Simulation summary

Crystal; Symmetry; System; Theory; Result
CsC2; I4/mmm; -; r2SCAN+SOC; "N(E) within ~0.2 eV of E_F 0.802 states/eV per atom; average band velocity magnitude at E_F 2.889 10⁵ m/s"
NiSi2P3; Imm2; uniaxial strain ∥ [100]: +3%; GGA-PBEsol; "N(E) within ~0.2 eV of E_F 0.279 states/eV per atom; tension-positive uniaxial stress 3.495 GPa"
TaCrSiC3; P3m1; -; HISS; "N(E) within ~0.2 eV of E_F 0.135 states/eV per atom; near-E_F spin polarization 32.45 %; maximum atom-resolved spin moment 2.563 Bohr magnetons"
Ga4AlN2As3; R3m; -0.5% biaxial strain in the (0001) plane; optB86b-vdW; N(E) within ~0.2 eV of E_F 0.112 states/eV per atom
BaGa4Al3; P4/mmm; -; SG4; N(E) within ~0.2 eV of E_F 0.285 states/eV per atom
FeGeN2; P63/mmc; -; r2SCAN meta-GGA; "N(E) within ~0.2 eV of E_F 0.443 states/eV per atom; near-E_F spin polarization -30.74 %; shear modulus (VRH average) 111.0 GPa; Hill-averaged Young's modulus 271.7 GPa; stiffness matrix element C11 247.2 GPa; stiffness matrix element C12 42.99 GPa"
Y3AlN; Pm-3m; (111) biaxial strain, ε = -1.6%; TM; "N(E) within ~0.2 eV of E_F 0.394 states/eV per atom; energy difference ΔE with respect to the unstrained lattice 7.556 meV/atom; average in-plane stress (tensile positive) -3.540 GPa"
Ba4SnP; P4/mmm; in the unit cell of Sr4SnP; GGA-PBEsol; "N(E) within ~0.2 eV of E_F 0.704 states/eV per atom; ħω_p (directional average) 2.258 eV; unscreened plasma energy in the basal plane 2.217 eV; bare c-axis plasma frequency ω_p,c 2.336 eV; product of resistivity and electron mean free path, averaged over directions 29.25 10⁻¹⁶ Ω m²; ρ_0λ within the basal plane 29.21 10⁻¹⁶ Ω m²"
HfTiB4; Immm; -; BEEF-vdW; N(E) within ~0.2 eV of E_F 0.132 states/eV per atom
CdSc4C2S; P-6m2; -; HSE06 hybrid DFT; N(E) within ~0.2 eV of E_F 0.328 states/eV per atom
NiAs-type TiAs; -; at p = 8 GPa; r2SCAN+rVV10; "N(E) within ~0.2 eV of E_F 0.710 states/eV per atom; average band velocity magnitude at E_F 3.372 10⁵ m/s"
Pd3In; Pm-3m; (111) biaxial strain, ε = -0.75%; r2SCAN meta-GGA; "N(E) within ~0.2 eV of E_F 0.725 states/eV per atom; average band velocity magnitude at E_F 3.877 10⁵ m/s; energy difference ΔE with respect to the unstrained lattice 1.542 meV/atom; average in-plane stress (tensile positive) -2.096 GPa"
Hf2ZrVN4; Pmmm; -; HSE06 hybrid DFT; "N(E) within ~0.2 eV of E_F 0.191 states/eV per atom; near-E_F spin polarization -11.67 %; maximum atom-resolved spin moment 2.101 Bohr magnetons"
CaAu2In; P4/mmm; -; GGA-PBEsol; "N(E) within ~0.2 eV of E_F 0.368 states/eV per atom; average band velocity magnitude at E_F 8.873 10⁵ m/s; shear modulus (VRH average) 23.75 GPa; Hill-averaged Young's modulus 64.46 GPa; stiffness matrix element C11 107.5 GPa; stiffness matrix element C12 49.12 GPa"
HfTi2In3; P-3m1; -; DFT-LDA; N(E) within ~0.2 eV of E_F 0.942 states/eV per atom
CoB; Pnma; +0.8% biaxial strain in the (001) plane; r2SCAN+rVV10; "N(E) within ~0.2 eV of E_F 0.205 states/eV per atom; energy difference ΔE with respect to the unstrained lattice 1.601 meV/atom; average in-plane stress (tensile positive) 4.172 GPa"